In4Al2AsPSb4 (space group C2), at 1 GPa | PBEsol | volume: 29 Å³ per atom